[r²SCAN+U] hollandite-type manganese dioxide, temperature: 300: four-phonon contribution to the total scattering rate of heat-carrying phonons at 300 K (BTE, r2SCAN+U) = 2.5 %, MFP above which phonons contribute half of κL at 300 K from the Boltzmann transport equation with r²SCAN+U = 139.9 nm